Computed values

lithium niobium nitride (LiNbN2) in Pmma was studied in r2SCAN meta-GGA, where its volume equals 11.6 Å³/atom.